DFT results

Formula; Symmetry; System; Method; Result
RuCoCu2Al6; P3m1; neutral H interstitial, 30-atom cell; OFR2; density of states within about 0.4 eV of the Fermi level 0.333 states/eV per atom
CuAl2O4; Fd-3m; Ag substituting for Cu, 1 in 4; v2-sregTM; "density of states within about 0.4 eV of the Fermi level 0.424 states/eV per atom; spin polarisation near the Fermi level -75.49 %; net spin moment of the cell 3.999 μB; largest spin moment on one atom 0.730 μB"
B2 CoAl; Pm-3m; -; r2SCAN+SOC; density of states within about 0.4 eV of the Fermi level 0.444 states/eV per atom
Ni6SiS2; I4mm; neutral B interstitial, 36-atom cell; PBEsol; density of states within about 0.4 eV of the Fermi level 0.569 states/eV per atom
Ti6GaSi; P-6m2; neutral Ga_{Ti} (site 1 of 2), 24-atom cell; r2SCAN-L; density of states within about 0.4 eV of the Fermi level 0.964 states/eV per atom
ordered Ge2.5Si1.5C3; P1; neutral Ge_{i}, 28-atom cell; optPBE-vdW; density of states within about 0.4 eV of the Fermi level 0.101 states/eV per atom
Hf8Ti4Os3Ru; I4/mmm; -; r2SCAN; density of states within about 0.4 eV of the Fermi level 1.036 states/eV per atom
Sc2RhGa8; Cmmm; -; PBEsol; density of states within about 0.4 eV of the Fermi level 0.325 states/eV per atom
O3-NaTiS2; R-3m; -; rev-vdW-DF2; density of states within about 0.4 eV of the Fermi level 0.618 states/eV per atom
K4W2OCl10; I4/mmm; neutral V_{K} (10-fold site), 34-atom cell; r2SCAN+SOC; density of states within about 0.4 eV of the Fermi level 0.521 states/eV per atom
BaIrO3; C2/c; K_{Ba} (10-fold site), 1 in 6; vdW-DF2; density of states within about 0.4 eV of the Fermi level 0.642 states/eV per atom
SrLaIr; P3m1; -; HSE06; density of states within about 0.4 eV of the Fermi level 0.418 states/eV per atom